| Compound | Case | Method | Vacancy-induced Δμ_tot [μB] |
|---|---|---|---|
| kesterite Cu₂MgSnSe₄ | neutral selenium vacancy (V_{Se}) | r2SCAN | 0.00 |